DFT results

Au4ScZr3 [No. 107] by WC -> density of states within about 0.2 eV of the Fermi level 0.636 states/eV per atom
ordered Co2Ge0.5Si0.5 [No. 123], using the Pt4GeSi cell parameters by PBEsol+SOC -> density of states within about 0.2 eV of the Fermi level 1.850 states/eV per atom, largest spin moment on one atom 0.893 μB, largest orbital moment on one atom, in size 0.076 μB
Cl6LiRbSn [No. 149], at a pressure of 2 GPa by r2SCAN+D3(BJ) -> volume 26.5 Å³/atom
BiCuSn [No. 216] by PET-OMat-S (machine-learned potential) (remark: without LO-TO splitting) -> highest zone-center phonon 101 cm-1